Calculated properties

Q: What does DFT-LDA give for BaInSb (P3m1)?
A: The reciprocal of the direction-averaged inverse hole effective mass is 0.182 mₑ.